First-principles data

Task: estimate the HSE06+D3 result for Bi2In4Te9 [#11].
Answer: computed E_gap 0.9 eV